## rhombohedral Hg3Be2S5 (R3m, rhombohedral)
r2SCAN results
cell volume per atom: 21.0 Å^3/atom

## tetragonal Cs2TaOI5 (I4mm, tetragonal)
TASK results
remark: doubtful
electron effective mass: 1.31 m₀